We ran DFT (r2SCAN) on tetragonal ordered Si0.75Ge0.25O2 (P-4) and found that its volume is 15.0 Å³/atom.

We ran DFT-PBEsol on tetragonal Cu2ZnPbSe4 (I-4) and found that its volume is 23.4 Å³/atom.